DFT results

Ga₇P₄Sb₃ (Cm), ordered, space group Cm, 48% unlike pairs / PBE+D4 (remark: doubtful: it includes the strain energy of another functional's geometry) / relative energy taking the Cm atomic ordering with 52% unlike-species pairs as zero -2.784 meV atom⁻¹